{"compound": "Ag₂GaIn₂Sn₃", "space_group": "C222", "system": "-1% biaxial strain in the (100) plane", "method": "GGA-PBEsol", "electronic DOS in a window of about ±0.2 eV centered on the Fermi energy [states/eV per atom]": 0.372}
{"compound": "Br₃CsPb", "space_group": "P4/mbm", "system": "+1.2% biaxial strain in the (001) plane", "method": "GGA-PBEsol", "electron band mass [m_0]": 0.21}
{"compound": "Br₃HgK", "space_group": "Pm3̄m", "lab value": "Br3HgK (phase not stated): formation enthalpy = -550.2 kJ/mol", "method": "LDA+SOC", "remark": "doubtful: it includes the strain energy of another functional's geometry", "enthalpy of formation [eV atom⁻¹]": -1.14}
{"compound": "RbSc₅Te₈", "space_group": "C2/m", "system": "+1% uniaxial strain along [100]", "method": "MACE-MPA-0+D3(BJ) (machine-learned potential)", "atomic volume [Å^3/atom]": 30.4}
{"compound": "Ge", "space_group": "C2/m", "method": "GFN1-xTB (tight binding)", "minimum optical phonon frequency ω_min at the Γ point (imaginary modes negative) [cm⁻¹]": 48.27}
{"compound": "MgPb₂SSe₂", "space_group": "I4mm", "method": "r²SCAN", "enthalpy of formation [eV atom⁻¹]": -0.89}
{"compound": "O", "space_group": "P4₁2₁2", "system": "at 6 GPa", "method": "LC-ωPBE", "largest atomic spin magnetic moment [Bohr magnetons]": 0.828}
{"compound": "FeIr₈", "space_group": "I4/mmm", "system": "+1% biaxial strain in the (001) plane", "method": "SevenNet-0 (machine-learned potential)", "E_strained − E_unstrained [meV per atom]": 1.935, "⟨σ_∥⟩ (tension positive) [GPa]": 2.103}